{"compound": "wurtzite GaN", "space_group": "P63mc", "system": "Mn on Ga's site next to interstitial Be, charge +1, spin 5/2, about Cs symmetry, nucleus: Ga with 4 N at 1.91 to 1.96 Å, 3.18 Å from the atom with the most spin, mean of 2 alike", "method": "PBEsol on HSE06 geometries", "nuclear quadrupole coupling constant (NQCC) of gallium-69 [MHz]": 9.22, "Voronoi spin population of the atom [electrons]": 0.013}
{"compound": "β-Ga2O3", "space_group": "C2/m", "system": "Be on Ga's site next to F on O's site, charge +1, spin 1/2, on the Ga site with 4 O at a mean 1.84 Å and the O site with 3 Ga at a mean 1.91 Å, about C1 symmetry, nucleus: Ga with 4 O at 1.82 to 1.87 Å, 3.38 Å from the atom with the most spin", "method": "HSE06", "nuclear quadrupole coupling constant (NQCC) of gallium-69 [MHz]": 21.0, "EFG asymmetry (V_xx − V_yy)/V_zz": 0.85, "Voronoi spin population of the atom [electrons]": -0.002, "PAW-sphere s spin population of the atom [electrons]": -0.001, "atomic p spin population ρ_p (PAW sphere) [electrons]": -0.002, "integrated d spin density inside the atomic PAW sphere [electrons]": 0.001}